Relaxed structures from a DFT study of these cases:
- an O vacancy with added S near the interface of amorphous SiO2 on amorphous InGaZnO4
- an O vacancy near the interface of amorphous SiO2 on amorphous InGaZnO4

They can include metastable forms and reference structures, such as a clean host or a free molecule. Learned potentials proposed many of the starting structures, and made any amorphous part.

A periodic cell (Ga20In20O149SSi35Zn20, charge +1, net moment 1 μB), relaxed in r2SCAN:
245
Lattice="11 0 0 0 11 0 0 0 26.3236" pbc="T T T"
O 6.458 4.423 0.078
O 7.7 9.94 0.138
Si 9.386 10.011 0.06
O 9.922 0.479 0.267
O 6.984 1.765 0.346
O 4.611 2.44 0.488
O 1.498 7.534 0.547
Zn 9.018 2.043 0.601
Zn 0.345 5.851 0.585
Ga 6.343 0.091 0.722
S 3.086 3.044 0.69
O 2.38 10.752 0.789
In 5.366 5.996 1.041
O 9.425 5.973 1.058
O 6.718 7.527 1.084
O 10.006 9.015 1.218
In 8.629 7.576 1.991
Ga 0.828 8.647 2.026
O 8.95 3.201 2.135
O 0.883 4.714 2.157
In 2.001 1.092 2.292
O 6.002 10.728 2.464
O 4.346 5.399 2.719
Zn 4.567 9.374 2.779
Ga 10.554 3.615 2.872
O 2.641 8.454 2.896
Zn 2.626 4.373 2.998
O 5.938 2.824 3.133
O 0.74 10.265 3.121
O 0.355 1.988 3.192
O 10.823 7.457 3.168
O 3.505 10.95 3.446
Zn 7.804 2.442 3.454
O 3.028 2.59 3.65
Ga 5.597 4.492 3.831
O 8.075 8.527 3.76
Zn 3.585 7.022 3.873
Zn 7.353 10.285 3.869
O 7.027 5.635 3.973
In 5.045 1.213 4.095
O 8.532 0.801 4.223
Zn 0.524 5.942 4.187
Ga 2.194 9.863 4.215
O 5.072 8.194 4.321
In 10.617 0.617 4.636
O 10.259 4.438 4.558
O 2.403 5.666 4.608
In 9.851 8.241 4.883
Zn 6.784 7.375 4.963
O 6.147 10.86 5.31
O 1.707 0.54 5.446
Ga 2.564 2.158 5.382
O 4.768 4.559 5.481
In 8.315 4.886 5.499
O 7.221 3.084 5.554
O 2.607 8.973 5.736
O 10.615 9.85 5.807
O 8.617 6.911 5.941
O 4.283 1.867 6.013
O 0.22 6.947 6.046
Zn 5.019 9.297 6.034
O 10.093 1.81 6.329
Ga 3.131 4.96 6.276
In 7.918 1.216 6.384
O 1.842 3.533 6.414
Zn 10.841 3.596 6.401
Ga 1.77 7.653 6.689
Ga 5.604 3.472 6.789
O 6.231 7.914 6.964
O 9.465 4.727 7.335
O 2.948 6.422 7.325
In 1.991 10.515 7.323
Ga 9.974 6.589 7.5
O 8.162 10.473 7.48
O 6.648 4.878 7.63
O 4.208 10.116 7.616
O 6.147 1.8 7.666
Zn 10.031 9.862 7.692
Ga 4.527 0.923 7.774
O 4.005 3.951 7.94
Ga 7.532 8.801 7.93
O 2.751 1.286 8.226
O 9.251 8.116 8.29
O 1.539 8.642 8.263
Zn 10.355 1.657 8.419
Zn 5.712 6.565 8.399
O 0.32 0.004 8.523
O 8.496 2.199 8.478
Ga 2.391 3.059 8.491
Ga 7.959 3.995 8.661
O 0.384 6.141 8.734
O 0.549 3.232 8.813
Ga 6.837 1.437 9.446
In 2.292 6.919 9.43
O 4.341 7.581 9.456
O 6.848 9.045 9.635
O 5.034 0.67 9.725
Ga 10.769 4.687 9.662
In 4.764 9.556 9.811
Zn 4.846 4.076 9.902
O 8.941 4.926 9.94
O 6.629 3.276 9.95
Zn 0.903 9.645 10.056
O 3.14 3.02 10.275
O 6.266 6.061 10.424
O 3.461 5.535 10.6
O 2.833 10.098 10.757
O 7.666 0.663 10.881
O 10.294 10.322 10.894
In 3.115 1.107 10.997
In 8.353 9.6 10.965
O 1.38 7.981 11.091
Ga 7.914 5.833 11.246
O 0.532 4.986 11.319
Ga 4.77 6.696 11.331
O 9.74 2.507 11.415
Zn 2.339 4.238 11.551
O 8.935 7.307 11.672
Ga 10.55 0.896 11.857
In 7.718 2.615 11.866
O 1.25 1.609 11.97
O 4.775 8.487 11.997
O 5.672 2.502 12.348
In 0.132 6.909 12.362
Zn 10.547 3.837 12.586
O 7.587 4.622 12.594
In 2.691 8.923 12.729
O 7.591 9.47 12.898
O 3.573 1.091 13.07
O 4.562 5.707 13.069
O 9.91 0.06 13.444
O 2.182 6.862 13.385
Si 5.082 1.516 13.532
O 2.444 4.161 13.476
Ga 5.762 9.178 13.506
O 5.916 0.123 13.629
O 10.195 5.497 13.612
Zn 8.511 7.871 13.581
O 10.407 8.392 13.707
O 1.364 10.17 13.734
Zn 7.892 0.178 13.868
In 5.934 4.197 13.905
Si 3.108 5.62 13.891
In 1.877 2.025 14.006
O 8.197 2.098 14.033
O 10.839 2.704 14.124
Si 10.838 9.89 14.15
O 6.593 7.692 14.365
O 4.075 9.203 14.456
O 5.075 2.505 14.784
Si 9.459 2.564 14.973
Si 9.744 5.456 15.165
O 8.637 6.651 15.385
O 9.076 4.038 15.536
O 6.36 5.254 15.549
O 3.432 5.66 15.472
Si 6.979 6.699 15.601
O 10.413 10.038 15.725
O 2.027 1.989 15.993
Si 4.054 9.669 16.026
O 0.044 5.696 16.073
O 9.746 1.573 16.212
O 5.393 10.553 16.23
O 7.912 10.798 16.329
O 2.75 10.5 16.446
Si 9.518 0.03 16.627
O 4.374 3.725 17.026
Si 3.583 5.108 16.991
O 6.646 7.386 17.02
O 4.21 8.416 17.013
Si 2.454 0.958 17.126
Si 6.533 0.181 17.159
O 6.307 1.772 17.33
O 2.079 4.926 17.586
Si 0.592 5.562 17.575
Si 5.244 7.487 17.829
Si 4.954 2.506 17.882
O 3.787 1.389 17.963
O 4.434 6.101 17.956
O 0.641 7.09 18.132
O 1.291 0.797 18.242
O 9.856 10.807 18.179
O 10.574 4.662 18.472
O 6.58 10.514 18.631
Si 10.909 0.702 19.043
O 10.184 2.133 19.236
O 5.715 8.1 19.261
O 5.352 3.077 19.354
O 2.661 8.329 19.43
Si 1.286 7.479 19.547
Si 10.38 3.649 19.716
Si 5.948 9.621 19.811
O 1.658 6.086 20.259
O 4.454 10.095 20.259
O 0.266 8.37 20.435
O 0.166 0.02 20.482
Si 4.775 3.849 20.63
O 3.169 3.883 20.603
O 0.676 3.677 20.664
O 9.142 4.093 20.686
O 5.236 5.404 20.715
Si 3.392 8.977 20.732
Si 1.85 4.692 21.012
O 6.85 9.709 21.141
Si 0.634 9.708 21.289
O 4.108 7.775 21.573
O 2.231 9.696 21.602
Si 5.063 6.51 21.882
O 5.219 3.064 21.968
O 6.562 6.963 22.23
Si 8.902 3.888 22.268
O 7.769 2.78 22.531
O 1.851 5.109 22.579
O 6.135 0.72 22.744
O 10.896 9.67 22.709
Si 6.835 10.257 22.679
Si 6.274 2.306 22.901
O 8.965 7.877 22.886
O 10.265 3.47 23.045
O 8.436 5.27 23.006
O 8.402 10.46 23.084
O 4.407 5.751 23.183
Si 7.834 6.772 23.17
Si 9.502 9.325 23.406
Si 2.964 5.259 23.717
O 6.124 9.246 23.697
O 3.131 3.709 24.269
O 5.924 2.728 24.442
Si 10.572 3.619 24.626
O 2.995 0.967 24.844
O 2.458 6.362 24.799
O 7.428 6.785 24.767
Si 2.407 2.47 25.013
O 0.807 2.59 24.985
O 9.758 9.259 24.997
O 2.785 9.163 25.111
O 10.831 5.116 25.163
O 9.157 3.25 25.394
In 6.211 8.481 25.556
In 8.461 5.221 25.77
Si 2.726 7.656 25.763
Si 3.258 10.595 25.783
Si 6.012 2.9 26.024
O 4.886 10.404 26.1
O 4.278 7.437 26.288

A periodic cell (Ga20In20O149SSi35Zn20, charge +2), relaxed in r2SCAN:
245
Lattice="11 0 0 0 11 0 0 0 26.3236" pbc="T T T"
O 6.456 4.43 0.104
Si 9.394 10.014 0.062
O 7.706 9.933 0.156
O 9.924 0.481 0.288
O 6.983 1.767 0.356
O 4.613 2.441 0.499
Zn 9.015 2.046 0.61
Zn 0.338 5.841 0.594
O 1.507 7.514 0.562
Ga 6.349 0.09 0.729
S 3.084 3.035 0.692
O 2.376 10.731 0.797
In 5.399 5.995 1.045
O 9.406 5.973 1.04
O 6.72 7.533 1.094
O 10.022 9.014 1.215
In 8.645 7.585 1.975
Ga 0.844 8.644 2.022
O 8.951 3.19 2.154
O 0.879 4.707 2.167
In 2.001 1.085 2.288
O 6.008 10.72 2.47
O 4.375 5.379 2.69
Zn 4.568 9.38 2.789
Ga 10.557 3.602 2.885
O 2.663 8.452 2.893
Zn 2.635 4.362 2.985
O 5.944 2.807 3.133
O 0.748 10.254 3.121
O 0.36 1.976 3.198
O 10.832 7.449 3.159
O 3.505 10.95 3.443
Zn 7.811 2.431 3.474
O 3.031 2.583 3.647
O 8.088 8.523 3.742
Ga 5.606 4.473 3.831
Zn 3.587 7.023 3.891
Zn 7.355 10.274 3.882
O 7.03 5.62 3.96
In 5.046 1.204 4.095
O 8.535 0.786 4.238
Zn 0.531 5.928 4.179
Ga 2.198 9.864 4.22
O 5.088 8.174 4.306
In 10.624 0.609 4.644
O 10.261 4.432 4.562
O 2.419 5.654 4.583
In 9.861 8.231 4.873
Zn 6.796 7.365 4.959
O 6.13 10.839 5.301
O 1.718 0.528 5.443
Ga 2.57 2.151 5.383
O 7.231 3.076 5.538
O 4.774 4.557 5.471
In 8.315 4.88 5.5
O 2.626 8.954 5.723
O 10.636 9.833 5.794
O 8.618 6.905 5.912
O 4.296 1.873 6.003
O 0.226 6.936 6.03
Zn 5.015 9.282 6.036
O 10.105 1.805 6.329
Ga 3.137 4.953 6.272
In 7.937 1.226 6.402
O 1.845 3.535 6.392
Zn 10.848 3.591 6.421
Ga 1.771 7.649 6.684
Ga 5.6 3.468 6.789
O 6.238 7.909 6.956
O 9.466 4.729 7.322
O 2.954 6.421 7.308
In 2.002 10.507 7.328
O 8.182 10.45 7.428
Ga 9.986 6.58 7.494
O 6.656 4.874 7.608
O 4.206 10.114 7.61
O 6.152 1.796 7.659
Zn 10.047 9.847 7.686
Ga 4.531 0.92 7.771
O 4.005 3.952 7.927
Ga 7.536 8.802 7.926
O 2.751 1.296 8.189
O 1.528 8.639 8.249
O 9.255 8.105 8.263
Zn 10.357 1.649 8.439
Zn 5.715 6.568 8.404
O 0.325 0 8.514
O 8.499 2.2 8.469
Ga 2.393 3.059 8.491
Ga 7.955 3.996 8.662
O 0.397 6.131 8.718
O 0.547 3.238 8.79
In 2.292 6.927 9.429
O 4.338 7.59 9.445
Ga 6.821 1.447 9.455
O 6.857 9.064 9.626
O 5.025 0.674 9.715
Ga 10.77 4.689 9.663
In 4.768 9.558 9.829
O 6.624 3.284 9.939
Zn 4.842 4.078 9.916
O 8.941 4.943 9.922
Zn 0.898 9.656 10.071
O 3.136 3.02 10.266
O 6.263 6.068 10.41
O 3.462 5.536 10.588
O 2.829 10.107 10.75
O 7.658 0.669 10.875
O 10.284 10.348 10.879
In 3.109 1.113 11.014
In 8.348 9.611 10.987
O 1.376 7.985 11.081
Ga 7.913 5.841 11.24
O 0.53 4.992 11.313
Ga 4.769 6.696 11.335
O 9.733 2.521 11.402
Zn 2.336 4.242 11.549
O 8.926 7.319 11.665
Ga 10.544 0.911 11.864
In 7.715 2.608 11.882
O 1.245 1.626 11.966
O 4.775 8.495 11.988
O 5.661 2.504 12.332
In 0.133 6.917 12.366
Zn 10.538 3.849 12.585
O 7.581 4.625 12.581
In 2.689 8.929 12.738
O 7.59 9.477 12.914
O 3.565 1.098 13.076
O 4.559 5.711 13.059
O 9.898 0.065 13.437
O 2.183 6.868 13.375
Si 5.078 1.524 13.527
O 2.441 4.169 13.47
Ga 5.758 9.183 13.513
O 5.91 0.129 13.62
O 10.19 5.508 13.61
Zn 8.507 7.871 13.587
O 10.404 8.401 13.698
O 1.355 10.182 13.719
Zn 7.881 0.176 13.921
In 5.936 4.206 13.909
Si 3.107 5.625 13.889
In 1.871 2.038 14.013
O 8.19 2.103 14.032
O 10.829 2.707 14.113
Si 10.832 9.899 14.145
O 6.58 7.688 14.356
O 4.069 9.208 14.454
O 5.079 2.514 14.777
Si 9.453 2.573 14.972
Si 9.74 5.468 15.166
O 8.63 6.663 15.378
O 9.07 4.048 15.528
O 3.432 5.663 15.467
O 6.359 5.259 15.552
Si 6.971 6.707 15.602
O 10.408 10.048 15.719
O 2.019 2.005 15.996
Si 4.045 9.678 16.028
O 0.037 5.705 16.075
O 9.742 1.583 16.209
O 5.389 10.558 16.221
O 7.906 10.811 16.312
O 2.74 10.514 16.437
Si 9.514 0.04 16.624
O 4.373 3.73 17.024
Si 3.58 5.111 16.989
O 6.635 7.402 17.014
O 4.199 8.429 17.017
Si 2.443 0.969 17.128
Si 6.526 0.186 17.156
O 6.299 1.776 17.33
O 2.074 4.926 17.58
Si 0.588 5.563 17.577
Si 5.235 7.496 17.829
Si 4.946 2.51 17.883
O 3.777 1.395 17.963
O 4.428 6.108 17.951
O 0.641 7.087 18.142
O 1.275 0.809 18.239
O 9.842 10.817 18.177
O 10.57 4.661 18.473
O 6.579 10.513 18.625
Si 10.896 0.708 19.045
O 10.166 2.137 19.252
O 5.709 8.104 19.264
O 5.342 3.078 19.357
O 2.66 8.328 19.438
Si 1.288 7.474 19.556
Si 10.37 3.655 19.722
Si 5.942 9.626 19.809
O 1.67 6.084 20.271
O 4.45 10.103 20.258
O 0.267 8.363 20.445
O 0.157 0.016 20.478
Si 4.768 3.848 20.634
O 3.162 3.866 20.63
O 0.667 3.679 20.671
O 9.14 4.115 20.702
O 5.213 5.409 20.712
Si 3.389 8.985 20.735
Si 1.845 4.687 21.02
O 6.838 9.72 21.146
Si 0.631 9.708 21.287
O 4.11 7.788 21.584
O 2.227 9.703 21.605
Si 5.052 6.513 21.879
O 5.232 3.075 21.975
O 6.559 6.948 22.23
Si 8.904 3.891 22.279
O 7.778 2.776 22.542
O 1.841 5.099 22.593
O 10.891 9.671 22.71
Si 6.827 10.262 22.683
O 6.129 0.725 22.775
Si 6.279 2.313 22.908
O 8.958 7.872 22.903
O 10.268 3.468 23.053
O 8.433 5.262 23.057
O 8.393 10.458 23.093
O 4.402 5.754 23.187
Si 7.823 6.773 23.176
Si 9.499 9.326 23.406
Si 2.965 5.243 23.718
O 6.117 9.244 23.703
O 3.14 3.689 24.268
O 5.939 2.754 24.452
Si 10.576 3.603 24.631
O 2.466 6.327 24.828
O 7.409 6.789 24.777
O 3.003 0.948 24.86
Si 2.412 2.453 25.009
O 0.812 2.578 24.994
O 9.758 9.266 24.999
O 2.804 9.134 25.13
O 10.825 5.104 25.175
O 9.157 3.243 25.403
In 6.215 8.489 25.558
In 8.484 5.226 25.72
Si 2.736 7.626 25.776
Si 3.261 10.574 25.794
Si 6.013 2.905 26.033
O 4.889 10.381 26.127
O 4.29 7.402 26.306

A periodic cell (Ga20In20O149SSi35Zn20, charge +1, net moment 1 μB), relaxed in r2SCAN:
245
Lattice="11 0 0 0 11 0 0 0 26.3236" pbc="T T T"
O 4.761 10.229 0.01
O 7.727 10 0.209
Si 9.397 10.031 0.151
O 6.792 1.792 0.325
O 4.677 3.618 0.38
O 1.59 7.338 0.546
O 9.974 0.493 0.624
Zn 8.827 2.087 0.62
Zn 0.443 5.681 0.592
Ga 6.271 0.089 0.727
O 2.047 10.332 0.668
S 2.455 2.718 0.841
In 5.418 5.682 0.914
O 9.536 5.971 0.95
O 6.696 7.373 1.119
O 10.039 8.928 1.161
In 0.948 0.758 1.668
In 8.641 7.477 1.961
Ga 0.903 8.518 1.981
O 8.943 3.173 2.188
O 0.836 4.765 2.317
O 6.057 10.779 2.486
O 4.377 5.448 2.692
Zn 4.609 9.431 2.822
Zn 2.661 4.358 2.926
O 2.616 8.454 2.887
Ga 10.525 3.606 2.959
O 5.982 2.857 3.141
O 10.805 7.412 3.137
O 0.614 10.183 3.105
O 0.33 1.969 3.246
O 3.524 10.948 3.367
Zn 7.801 2.445 3.547
O 8.1 8.534 3.695
O 3.23 2.77 3.761
Ga 5.56 4.505 3.837
Zn 3.608 7.035 3.811
Zn 7.357 10.295 3.892
In 4.95 1.277 4.024
O 7.031 5.625 3.985
Ga 2.193 9.979 4.122
Zn 0.54 5.917 4.179
O 8.55 0.797 4.277
O 5.087 8.21 4.311
O 10.228 4.431 4.625
O 2.426 5.712 4.599
In 10.616 0.646 4.745
In 9.878 8.257 4.83
Zn 6.796 7.389 4.923
Ga 2.565 2.208 5.335
O 6.118 10.917 5.283
O 1.704 0.588 5.426
O 4.81 4.637 5.518
O 7.227 3.089 5.586
In 8.279 4.913 5.552
O 2.563 9.051 5.67
O 10.6 9.846 5.825
O 8.628 6.951 5.916
O 4.274 1.886 6.046
O 0.23 6.969 6.026
Zn 5.023 9.343 6.001
Ga 3.132 4.99 6.238
In 7.882 1.217 6.41
O 10.075 1.841 6.391
O 1.845 3.559 6.428
Zn 10.84 3.623 6.469
Ga 1.797 7.692 6.625
Ga 5.581 3.473 6.792
O 6.228 7.929 6.942
O 2.951 6.452 7.298
In 1.988 10.535 7.292
O 9.453 4.768 7.363
Ga 9.993 6.621 7.483
O 8.16 10.469 7.474
O 6.653 4.886 7.632
O 4.206 10.124 7.601
O 6.142 1.81 7.691
Zn 10.028 9.855 7.709
Ga 4.514 0.936 7.759
Ga 7.525 8.8 7.918
O 4.008 3.97 7.95
O 1.542 8.656 8.224
O 2.74 1.284 8.258
O 9.242 8.118 8.297
Zn 5.701 6.573 8.374
O 0.32 0.009 8.516
Zn 10.339 1.657 8.46
O 8.483 2.208 8.515
Ga 2.386 3.07 8.468
Ga 7.945 4.004 8.684
O 0.384 6.155 8.73
O 0.537 3.25 8.798
In 2.291 6.94 9.395
O 4.345 7.591 9.442
Ga 6.816 1.45 9.474
O 6.842 9.057 9.624
O 5.023 0.673 9.73
Ga 10.76 4.706 9.657
In 4.757 9.565 9.795
Zn 4.828 4.092 9.892
O 6.61 3.292 9.966
O 8.935 4.919 9.966
Zn 0.908 9.652 10.043
O 3.123 3.038 10.268
O 6.263 6.077 10.421
O 3.45 5.559 10.588
O 2.828 10.1 10.748
O 7.656 0.669 10.901
O 10.286 10.325 10.877
In 3.107 1.115 10.967
In 8.345 9.6 10.957
O 1.379 7.984 11.076
O 0.526 4.99 11.315
Ga 7.904 5.845 11.253
Ga 4.764 6.705 11.325
O 9.743 2.506 11.42
Zn 2.338 4.26 11.543
O 8.932 7.316 11.668
Ga 10.548 0.891 11.853
In 7.726 2.636 11.872
O 1.247 1.599 11.959
O 4.765 8.492 12.004
O 5.687 2.497 12.357
In 0.133 6.911 12.352
Zn 10.562 3.832 12.591
O 7.577 4.637 12.605
In 2.691 8.928 12.727
O 7.579 9.469 12.889
O 3.578 1.086 13.043
O 4.556 5.709 13.063
O 9.908 0.052 13.436
O 2.179 6.869 13.386
Si 5.079 1.513 13.531
O 2.436 4.17 13.469
Ga 5.755 9.175 13.52
O 10.198 5.495 13.609
Zn 8.511 7.876 13.579
O 5.91 0.118 13.656
O 10.407 8.388 13.701
O 1.363 10.169 13.736
Zn 7.889 0.188 13.821
In 5.921 4.199 13.91
Si 3.105 5.625 13.89
In 1.888 2.021 13.986
O 8.201 2.097 14.037
O 10.845 2.688 14.126
Si 10.837 9.885 14.149
O 6.6 7.686 14.358
O 4.075 9.193 14.483
O 5.052 2.506 14.781
Si 9.466 2.552 14.979
Si 9.752 5.454 15.163
O 8.641 6.645 15.388
O 9.096 4.031 15.541
O 3.439 5.658 15.471
O 6.362 5.254 15.553
Si 6.983 6.698 15.601
O 10.409 10.026 15.723
O 2.079 2.007 15.966
O 0.056 5.707 16.066
Si 4.054 9.66 16.055
O 9.74 1.553 16.215
O 5.405 10.524 16.268
O 7.92 10.758 16.403
O 2.755 10.509 16.467
Si 9.524 0.01 16.645
O 4.384 3.723 17.024
Si 3.6 5.11 16.993
O 6.644 7.403 17.011
Si 2.475 0.986 17.117
O 4.192 8.413 17.058
Si 6.537 0.157 17.205
O 6.322 1.756 17.326
O 2.096 4.959 17.598
Si 0.596 5.558 17.569
Si 5.254 7.484 17.844
Si 4.978 2.507 17.874
O 3.804 1.398 17.972
O 4.468 6.085 17.963
O 1.287 0.888 18.212
O 0.605 7.069 18.17
O 9.907 10.784 18.189
O 10.596 4.615 18.437
O 6.543 10.525 18.7
Si 10.927 0.728 19.036
O 10.116 2.115 19.242
O 5.405 3.084 19.337
O 5.739 8.076 19.282
O 2.647 8.181 19.516
Si 1.202 7.45 19.607
Si 10.391 3.628 19.697
Si 5.922 9.594 19.86
O 4.409 10.006 20.294
O 3.198 4.05 20.395
O 1.406 6.075 20.416
O 0.211 8.44 20.418
O 0.264 0.076 20.471
O 0.72 3.566 20.606
Si 4.783 3.863 20.586
O 9.188 4.173 20.665
O 5.368 5.369 20.781
Si 3.383 8.866 20.793
Si 1.834 4.643 20.984
O 6.782 9.681 21.223
Si 0.649 9.745 21.286
O 2.228 9.611 21.649
O 4.116 7.68 21.651
O 5.053 3.007 21.934
Si 5.098 6.434 21.965
Si 8.885 3.944 22.229
O 7.635 2.956 22.422
O 6.565 6.971 22.356
O 1.933 4.867 22.579
O 6.118 0.768 22.744
O 10.897 9.78 22.699
Si 6.809 10.302 22.736
Si 6.194 2.365 22.865
O 8.991 7.995 22.933
O 10.207 3.383 22.977
O 8.564 5.353 23.041
O 8.387 10.565 23.055
O 4.444 5.597 23.224
Si 7.899 6.85 23.217
Si 9.508 9.469 23.411
Si 3.012 5.031 23.747
O 6.168 9.343 23.855
O 5.91 2.793 24.405
O 3.126 3.508 24.357
Si 10.602 3.364 24.545
O 0.799 2.268 24.747
O 2.461 6.143 24.797
O 7.57 6.854 24.816
O 3.019 0.761 24.946
O 2.878 8.921 25.049
O 9.808 9.546 24.997
Si 2.39 2.269 25.078
O 10.929 4.838 25.168
O 9.2 3.035 25.327
In 8.721 5.195 25.591
In 6.215 8.38 25.64
Si 2.798 7.429 25.734
Si 3.166 10.349 25.82
Si 6.029 3.096 25.974
O 4.357 7.191 26.211
O 6.907 4.45 26.287

A periodic cell (Ga20In20O149SSi35Zn20), relaxed in r2SCAN:
245
Lattice="11 0 0 0 11 0 0 0 26.3236" pbc="T T T"
Si 9.333 10.021 0.15
O 4.707 10.231 0.089
O 7.664 9.995 0.197
O 6.762 1.826 0.312
O 4.723 3.758 0.393
O 9.872 0.486 0.634
Zn 8.813 2.155 0.584
Zn 0.515 5.577 0.597
O 1.624 7.287 0.566
Ga 6.235 0.131 0.729
S 1.855 2.706 0.698
O 1.968 10.272 0.701
In 5.494 5.686 0.947
O 9.625 5.941 0.92
O 6.757 7.36 1.137
O 10.025 8.933 1.138
In 0.792 0.716 1.667
In 8.723 7.434 1.957
Ga 0.962 8.525 1.953
O 9.049 3.159 2.195
Zn 2.856 3.99 2.364
O 0.973 4.792 2.418
O 6.084 10.8 2.493
O 4.319 5.404 2.685
Zn 4.619 9.444 2.792
O 2.67 8.471 2.863
Ga 10.632 3.597 2.987
O 6.032 2.847 3.149
O 10.859 7.409 3.115
O 0.615 10.155 3.123
O 0.397 1.96 3.342
O 3.551 10.965 3.37
Zn 7.857 2.456 3.523
Zn 3.652 7.009 3.748
O 8.154 8.529 3.665
O 3.346 2.837 3.77
Ga 5.51 4.471 3.842
Zn 7.397 10.283 3.876
In 4.999 1.264 4.032
O 7 5.594 3.953
Zn 0.687 5.906 4.123
Ga 2.22 9.989 4.113
O 8.57 0.804 4.279
O 5.131 8.217 4.272
O 10.272 4.463 4.623
In 10.634 0.645 4.789
In 9.924 8.226 4.822
O 2.431 6.127 4.946
Zn 6.822 7.388 4.87
Ga 2.581 2.226 5.28
O 6.16 10.903 5.288
O 1.737 0.594 5.433
O 4.818 4.646 5.539
In 8.306 4.922 5.503
O 7.247 3.099 5.612
O 2.606 9.06 5.662
O 10.6 9.839 5.823
O 8.596 6.959 5.883
O 4.283 1.883 6.038
Zn 5.028 9.332 5.977
O 0.205 6.986 6.074
Ga 3.173 4.996 6.312
In 7.882 1.202 6.402
O 10.074 1.859 6.408
O 1.864 3.574 6.395
Zn 10.85 3.644 6.456
Ga 1.915 7.557 6.491
Ga 5.608 3.466 6.789
O 6.209 7.931 6.947
In 2.005 10.479 7.272
O 9.435 4.775 7.357
O 3.043 6.427 7.441
Ga 10.012 6.621 7.504
O 8.182 10.465 7.487
O 4.24 10.123 7.604
Ga 4.511 0.941 7.743
O 6.151 1.795 7.692
O 6.622 4.888 7.666
Zn 10.049 9.807 7.7
Ga 7.517 8.798 7.904
O 4.016 3.918 7.956
O 1.554 8.605 8.16
O 2.739 1.252 8.269
Zn 5.64 6.583 8.345
O 9.221 8.099 8.311
Zn 10.341 1.634 8.438
O 8.488 2.208 8.535
Ga 2.386 3.04 8.466
O 0.33 10.985 8.502
Ga 7.952 4.012 8.666
O 0.54 3.235 8.79
O 0.373 6.137 8.763
In 2.28 6.963 9.393
Ga 6.826 1.454 9.476
O 4.353 7.615 9.498
O 6.845 9.076 9.616
O 5.029 0.689 9.744
Ga 10.763 4.679 9.672
In 4.765 9.588 9.78
Zn 4.83 4.106 9.88
O 6.612 3.294 9.972
O 8.936 4.897 9.981
Zn 0.922 9.65 10.003
O 3.119 3.04 10.271
O 6.264 6.082 10.432
O 3.456 5.567 10.594
O 2.831 10.103 10.753
O 7.665 0.681 10.923
In 8.357 9.602 10.926
O 10.299 10.322 10.87
In 3.119 1.117 10.961
O 1.371 7.999 11.082
Ga 7.905 5.853 11.244
O 0.53 4.981 11.33
Ga 4.765 6.728 11.317
O 9.758 2.514 11.43
Zn 2.353 4.274 11.544
O 8.942 7.318 11.665
Ga 10.557 0.89 11.836
In 7.736 2.678 11.847
O 1.257 1.591 11.965
O 4.76 8.502 12.037
In 0.128 6.913 12.344
O 5.705 2.513 12.375
Zn 10.577 3.832 12.608
O 7.585 4.66 12.617
In 2.689 8.937 12.724
O 7.57 9.471 12.854
O 3.592 1.1 13.046
O 4.559 5.723 13.076
O 9.917 0.058 13.424
O 2.177 6.877 13.391
Si 5.09 1.529 13.543
O 2.441 4.178 13.476
Ga 5.753 9.191 13.53
O 10.2 5.5 13.614
Zn 8.506 7.891 13.567
O 5.919 0.131 13.671
Zn 7.898 0.219 13.703
O 10.401 8.392 13.7
O 1.364 10.166 13.759
In 5.926 4.216 13.911
Si 3.107 5.636 13.895
In 1.896 2.025 13.981
O 8.21 2.11 14.026
O 10.855 2.691 14.145
Si 10.831 9.888 14.149
O 6.622 7.725 14.388
O 4.076 9.211 14.506
O 5.06 2.522 14.793
Si 9.466 2.553 14.982
Si 9.756 5.46 15.167
O 8.649 6.649 15.406
O 9.103 4.035 15.548
O 3.436 5.674 15.48
O 6.358 5.28 15.556
Si 6.994 6.718 15.618
O 10.38 10.028 15.717
O 2.096 2.016 15.962
O 0.066 5.72 16.063
Si 4.054 9.68 16.075
O 9.723 1.551 16.221
O 5.391 10.562 16.292
O 2.747 10.515 16.496
O 7.907 10.753 16.477
Si 9.51 0.009 16.657
O 4.383 3.742 17.039
Si 3.605 5.132 17.001
O 6.656 7.413 17.035
Si 2.476 1.003 17.123
O 4.205 8.437 17.084
Si 6.522 0.178 17.242
O 6.322 1.78 17.36
O 2.102 4.991 17.611
Si 0.593 5.56 17.569
Si 4.972 2.527 17.895
Si 5.265 7.501 17.864
O 3.801 1.415 17.983
O 4.477 6.102 17.973
O 1.286 0.934 18.216
O 0.56 7.054 18.206
O 9.934 10.777 18.192
O 10.601 4.587 18.405
O 6.488 10.555 18.742
Si 10.931 0.741 19.039
O 10.095 2.111 19.25
O 5.738 8.089 19.309
O 5.374 3.101 19.365
O 2.599 8.154 19.543
Si 1.143 7.445 19.646
Si 10.369 3.631 19.684
Si 5.878 9.61 19.894
O 4.351 9.985 20.309
O 3.166 4.12 20.379
O 0.159 8.464 20.427
O 0.284 0.095 20.472
O 1.319 6.093 20.5
O 0.692 3.576 20.605
Si 4.741 3.881 20.608
O 9.136 4.205 20.59
O 5.372 5.367 20.818
Si 3.337 8.839 20.818
Si 1.796 4.652 21.019
O 6.718 9.723 21.264
Si 0.618 9.76 21.3
O 4.065 7.652 21.672
O 2.188 9.584 21.68
O 4.952 3.006 21.955
Si 5.068 6.425 22.003
Si 8.806 3.992 22.155
O 7.538 3.025 22.337
O 6.507 7.019 22.401
O 1.936 4.813 22.617
O 10.851 9.824 22.701
O 6.075 0.817 22.795
Si 6.762 10.349 22.777
Si 6.136 2.419 22.882
O 10.122 3.415 22.877
O 8.941 8.046 22.895
O 8.526 5.402 22.966
O 8.348 10.617 23.057
O 4.432 5.563 23.247
Si 7.872 6.887 23.213
Si 9.459 9.509 23.404
Si 3.016 4.973 23.793
O 6.143 9.388 23.903
O 0.795 2.21 24.39
O 5.919 2.894 24.412
Si 10.598 3.319 24.421
O 3.13 3.461 24.416
O 2.486 6.102 24.836
O 7.608 6.872 24.82
O 2.967 0.719 24.989
Si 2.291 2.212 25.024
O 9.748 9.556 24.988
O 10.946 4.783 25.089
O 2.874 8.893 25.082
O 9.227 2.975 25.243
In 8.802 5.19 25.547
In 6.234 8.381 25.673
Si 2.832 7.397 25.761
Si 3.117 10.32 25.874
Si 6.041 3.185 25.994
O 4.398 7.192 26.229
O 7.042 4.451 26.308
